Calculated properties

| crystal | space group | theory | result |
|---|---|---|---|
| V2NiRu | P4/mmm, no. 123 | DFT-r2SCAN | partial DOS of V 3d states at EF per eV and V atom 1.16; partial DOS of Ni 3d states at EF per eV and Ni atom 0.55; partial DOS of Ru 4d states at EF per eV and Ru atom 0.42 |
| HfPd7Au4 | P-1 | DFT-r2SCAN | partial DOS of Hf 5d states at EF per eV and Hf atom 0.40; partial DOS of Pd 4d states at EF per eV and Pd atom 0.27; partial DOS of Au 5d states at EF per eV and Au atom 0.11 |
| TiVMo14 | Cmmm | DFT-r2SCAN | partial DOS of Ti 3d states at EF per eV and Ti atom 0.38; partial DOS of V 3d states at EF per eV and V atom 0.56; partial DOS of Mo 4d states at EF per eV and Mo atom 0.43 |
| Mg2RhPd | P4/mmm, no. 123 | DFT-r2SCAN | partial DOS of Rh 4d states at EF per eV and Rh atom 0.35; partial DOS of Pd 4d states at EF per eV and Pd atom 0.073 |
| LaMoPO | P4/nmm | DFT-r2SCAN | partial DOS of La 5d states at EF per eV and La atom 0.041; partial DOS of La 4f states at EF per eV and La atom 0.019; partial DOS of Mo 4d states at EF per eV and Mo atom 1.00; partial DOS of P 3p states at EF per eV and P atom 0.090; partial DOS of O 2p states at EF per eV and O atom 0.012 |
| Rb2MnInBr6 | Fm-3m | r2SCAN+U+rVV10 | partial DOS of Mn 3d states at EF per eV and Mn atom 0.051; partial DOS of In 5s states at EF per eV and In atom 0.56; partial DOS of In 5p states at EF per eV and In atom 0.010; partial DOS of Br 4p states at EF per eV and Br atom 0.068 |
| Ti3NiGa2 | P4/mmm, no. 123 | DFT-r2SCAN | partial DOS of Ti 3d states at EF per eV and Ti atom 1.01; partial DOS of Ni 3d states at EF per eV and Ni atom 0.37; partial DOS of Ga 4s states at EF per eV and Ga atom 0.016; partial DOS of Ga 4p states at EF per eV and Ga atom 0.14 |
| perovskite-type TmRh3B | - | DFT-r2SCAN | partial DOS of Tm 5d states at EF per eV and Tm atom 0.053; partial DOS of Rh 4d states at EF per eV and Rh atom 0.97; partial DOS of B 2p states at EF per eV and B atom 0.020 |
| Ba3Au4Ga2 | C2/m, no. 12 | DFT-r2SCAN | partial DOS of Ba 5d states at EF per eV and Ba atom 0.58; partial DOS of Au 5d states at EF per eV and Au atom 0.074; partial DOS of Ga 4s states at EF per eV and Ga atom 0.054; partial DOS of Ga 4p states at EF per eV and Ga atom 1.16 |
| Y5AuZn2 | I4/mcm | DFT-r2SCAN | partial DOS of Y 4d states at EF per eV and Y atom 1.21; partial DOS of Au 5d states at EF per eV and Au atom 0.077; partial DOS of Zn 3d states at EF per eV and Zn atom 0.014 |
| RhCuGa6 | Cmmm, no. 65 | DFT-r2SCAN | partial DOS of Rh 4d states at EF per eV and Rh atom 0.49; partial DOS of Cu 3d states at EF per eV and Cu atom 0.15; partial DOS of Ga 4s states at EF per eV and Ga atom 0.063; partial DOS of Ga 4p states at EF per eV and Ga atom 0.33 |
| Mg5Ni3 | C2/c, no. 15 | DFT-r2SCAN | partial DOS of Ni 3d states at EF per eV and Ni atom 0.42 |